Compound; Case; Functional; Remark; Activation energy for permeation, from the gas phase to the top of the easiest path through the glass [eV]; Activation energy for diffusion, from the most stable site to the top of the easiest path through the glass [eV]
Na2Si2O5 (amorphous); one Ar atom, at one cell's bottleneck, in a ring of 4 Na, 3 Si and 7 O atoms, centred 0.98 Å from the nearest atom of the undisturbed glass, closest contact Ar to O 2.71 Å; rev-vdW-DF2 on r²SCAN+rVV10 geometries; "not checked against measurements; a learned potential made the glass; bonds of the glass change"; 1.74; 1.53
As2Se3 (amorphous); one CO molecule, at one cell's bottleneck, centred 1.31 Å from the nearest atom of the undisturbed glass, closest contact O to As 2.96 Å; rev-vdW-DF2 on r²SCAN+rVV10 geometries; "not checked against measurements; a learned potential made the glass; a lower path may be missing"; 0.69; 0.79
amorphous TiSi2O6; one N2 molecule, at one cell's bottleneck, in a ring of 2 Ti, 4 Si and 6 O atoms, centred 2.24 Å from the nearest atom of the undisturbed glass, closest contact N to O 2.55 Å; rev-vdW-DF2 on r²SCAN+rVV10 geometries; "not checked against measurements; a learned potential made the glass; bonds of the glass change"; 0.98; 1.23
CaMgSi2O6 (amorphous); one N2 molecule, at one cell's bottleneck, in a ring of 1 Ca, 1 Mg, 4 Si and 6 O atoms, centred 1.71 Å from the nearest atom of the undisturbed glass, closest contact N to Ca 2.47 Å; rev-vdW-DF2 on r²SCAN+rVV10 geometries; "not checked against measurements; a learned potential made the glass; bonds of the glass change"; 2.11; 1.44